First-principles data

Crystal, Symmetry, System, Method, Remark, Result
alpha-quartz silicon dioxide, "P3221, no. 154", "complex of Si-site B and an O vacancy defect, in its lowest form at each charge", r2SCAN, the supercell may bias an open shell's anisotropy; not checked against measurements, "lowest principal elastic dipole moment at charge 0 (positive sign: defect expands the lattice) -3.2 eV; P2 (q = 0), elastic dipole tensor eigenvalue with P1 ≤ P2 ≤ P3 (positive for expansion) -2.8 eV; P1 in the 0 charge state (elastic dipole principal values ordered P1 ≥ P2 ≥ P3, positive for dilatation of the crystal) 0.3 eV"
bixbyite In2O3, Ia-3, "Pd on In's site, in its lowest form at each charge", r2SCAN, not checked against measurements, "minimum eigenvalue of the elastic dipole tensor P(q = +1), electron chemical potential at the VBM (positive for a defect that expands the host) -6.6 eV; middle eigenvalue of the elastic dipole tensor, charge state +1, EF at the valence band maximum (positive for lattice expansion) -6.6 eV; largest elastic dipole eigenvalue at charge +1, Fermi energy at the valence-band maximum (positive if the lattice expands) -5.4 eV"
wurtzite aluminium nitride, "P63mc, no. 186", "Al-site Mo, in its lowest form at each charge", HSE06, not checked against measurements, "minimum eigenvalue of the elastic dipole tensor P(q = +1), electron chemical potential at the VBM (positive for a defect that expands the host) 5.9 eV; middle eigenvalue of the elastic dipole tensor, charge state +1, EF at the valence band maximum (positive for lattice expansion) 5.9 eV; largest elastic dipole eigenvalue at charge +1, Fermi energy at the valence-band maximum (positive if the lattice expands) 8.2 eV"
monoclinic hafnium dioxide, -, "complex of O-site F and an O vacancy defect, in its lowest form at each charge", r2SCAN, the supercell may bias an open shell's anisotropy; not checked against measurements, "lowest principal elastic dipole moment at charge 0 (positive sign: defect expands the lattice) -3.3 eV; P2 (q = 0), elastic dipole tensor eigenvalue with P1 ≤ P2 ≤ P3 (positive for expansion) -1.5 eV; P1 in the 0 charge state (elastic dipole principal values ordered P1 ≥ P2 ≥ P3, positive for dilatation of the crystal) 3.8 eV"
4H-SiC, P63mc, "O on C's site next to a vacancy of Si, in its lowest form at each charge", HSE06, not checked against measurements, "minimum eigenvalue of the elastic dipole tensor P(q = +1), electron chemical potential at the VBM (positive for a defect that expands the host) -4.7 eV; middle eigenvalue of the elastic dipole tensor, charge state +1, EF at the valence band maximum (positive for lattice expansion) -1.3 eV; largest elastic dipole eigenvalue at charge +1, Fermi energy at the valence-band maximum (positive if the lattice expands) 9.0 eV"
alpha-aluminium oxide, -, "Al-site Hf, in its lowest form at each charge", DD-r²SCAN, the supercell may bias an open shell's anisotropy; not checked against measurements, "lowest principal elastic dipole moment at charge 0 (positive sign: defect expands the lattice) 12.9 eV; P2 (q = 0), elastic dipole tensor eigenvalue with P1 ≤ P2 ≤ P3 (positive for expansion) 23.0 eV; P1 in the 0 charge state (elastic dipole principal values ordered P1 ≥ P2 ≥ P3, positive for dilatation of the crystal) 23.0 eV"
cubic Sc2O3, Ia-3, "F on O's site next to a vacancy of O, in its lowest form at each charge", r2SCAN, not checked against measurements, "minimum eigenvalue of the elastic dipole tensor P(q = -1), electron chemical potential at the VBM (positive for a defect that expands the host) 4.2 eV; middle eigenvalue of the elastic dipole tensor, charge state -1, EF at the valence band maximum (positive for lattice expansion) 6.2 eV; largest elastic dipole eigenvalue at charge -1, Fermi energy at the valence-band maximum (positive if the lattice expands) 8.9 eV"
HfZrO4, Pc, "interstitial Zn, an ordered alloy, in the lowest form on its migration path", r2SCAN, a rival form or path lies close; not checked against measurements, "lowest principal elastic dipole moment at charge 0 (positive sign: defect expands the lattice) 11.4 eV; P2 (q = 0), elastic dipole tensor eigenvalue with P1 ≤ P2 ≤ P3 (positive for expansion) 17.0 eV; P1 in the 0 charge state (elastic dipole principal values ordered P1 ≥ P2 ≥ P3, positive for dilatation of the crystal) 19.6 eV"